Calculated properties

trigonal RhIrSrO<sub>6</sub> [P312] was studied in r2SCAN, where its net magnetization equals 0.22 μB per atom.
tetragonal Ag<sub>4</sub>Ti<sub>3</sub> [I4/mmm] was studied in r2SCAN, where its net magnetization equals 0.12 μB per atom.